When a surface Hf atom (bonded to 6 O, and to O of the adsorbate; 1.3 Å below the adsorbate-free surface's top heavy atom) beside intact adsorbed H2O on bare monoclinic HfO2(-111) (coverage 0.76 per nm²) is calculated with r²SCAN+rVV10 (remark: at best metastable, as a reacted form is lower), the shortest bond length Hf-O is 2.08 Å, the longest bond length Hf-O is 2.20 Å and the bond length Hf-O (to the adsorbate) is 2.22 Å.